Computed values

Within LDA, α-In2Se3-type GaInS3 QL, atomic order S-Ga-S-In-S (bottom first) (the polar form is the one with its fourfold metal below, in the reversed form with its fourfold metal above, on the polar form's lattice) (remark: not checked against measurements) is found to have a total energy referenced to the polar state of 441.70 meV per 5-atom cell and a V(top vacuum) − V(bottom vacuum) of 1.313 V.